At the r2SCAN+rVV10 level, the reaction Si-H* + GeCl4 → Si-Cl* + GeHCl3 on 2×1 reconstruction of the Si0.5Ge0.5 (100) surface terminated with one hydrogen per dimerized atom (1.22 nm² cell) (remark: one random arrangement of the alloy) shows a Si-Cl distance at the transition state (a bond that the reaction forms) of 2.73 Å, a Ge-H distance at the transition state (a bond that the reaction forms) of 1.66 Å, a Si-H distance at the transition state (a bond that the reaction breaks) of 1.69 Å and a lower bound on the transition state's imaginary frequency of 143 cm-1.

According to r2SCAN+rVV10, the reaction Cl* + Si3H8 → H* + SiH(SiH3)2Cl on Si(100)-(2×1), with one Cl on each dimer atom (1.18 nm² cell) has a Si-Cl distance at the transition state (a bond that the reaction forms) of 2.56 Å, a H-Si distance at the transition state (a bond that the reaction forms) of 1.65 Å, a Cl-Si distance at the transition state (a bond that the reaction breaks) of 2.38 Å, a Si-H distance at the transition state (a bond that the reaction breaks) of 1.73 Å, a lower bound on the transition state's imaginary frequency of 221 cm-1 and a zero-point correction to the transition-state energy (relative to the separated reactants) of 0.00 eV.